Calculated properties

We ran r2SCAN on tetragonal LiHg₂BSe₄ in I4̄, #82 ((001) plane strained biaxially by +3%, remaining dimensions unchanged) and found that its lowest q = 0 optical phonon frequency ν_opt (minus sign if imaginary) is 27.99 cm-1.
When monoclinic vanadium tantalum carbide (V₂TaC₂) in C2/c, #15 is calculated with MACE-MPA-0 (machine-learned potential), the lowest q = 0 optical phonon frequency ν_opt (minus sign if imaginary) is 115.8 cm-1.